NbTi5O12 (C2/m) | r2SCAN | bulk elastic modulus 226 GPa
Tm2InTe (Cmcm) | r2SCAN+rVV10 | bulk elastic modulus 71 GPa
Ac4Ir2Cl (R-3m) | r2SCAN+D4 | bulk elastic modulus 37 GPa
CaMo2O4 (Fd-3m) | r2SCAN+U | bulk elastic modulus 148 GPa